Computed values

CuPb2 in Fm-3m was studied in GGA-PBEsol, where its bulk modulus equals 59 GPa.
Fe2Co3Ga in P-3m1 was studied in GGA-PBEsol, where its bulk modulus equals 214 GPa.
Zr3Ti3Ge2P in P-62m was studied in PET-OMAD-S (machine-learned potential), where its bulk modulus equals 125 GPa.
Within GGA-PBEsol, Ag3AsS4 in I-42m is found to have a bulk modulus of 65 GPa.
Within PET-OMat-S (machine-learned potential), ordered Co3Ga2Sn1.5Ge0.5 in C2 is found to have a bulk modulus of 121 GPa.
ordered Mg0.25Hg0.25Zn0.5S in Cm was studied in r2SCAN meta-GGA, where its bulk modulus equals 66 GPa.
Cs2BaCd2O4 in C2/m was studied in SevenNet-l3i5 (machine-learned potential), where its bulk modulus equals 35 GPa.
Within PET-MAD-S 1.6+D3(BJ) (machine-learned potential), ordered GaTe0.5Se0.5 in P2/m is found to have a bulk modulus of 29 GPa.
CrRu5 in Amm2 was studied in MACE-MPA-0 (machine-learned potential), where its bulk modulus equals 321 GPa.
Within PET-MAD-S 1.6 (machine-learned potential), CaCu3 in R-3m is found to have a bulk modulus of 65 GPa.
Within rVV10, ordered InSe1.25S0.75 in Cm is found to have a bulk modulus of 36 GPa.
Within MACE-MPA-0+D3(BJ) (machine-learned potential), ordered Ba0.5Sr1.5Cu2O3 in P1 is found to have a bulk modulus of 52 GPa.